Simulation summary

When Be2CuRu (space group P4/mmm) is calculated with r²SCAN, the volumetric mass density is 7.39 g/cm³, the atomisation energy per atom is 4.63 eV atom⁻¹ and the electronic DOS g(EF) is 0.441 per eV per atom.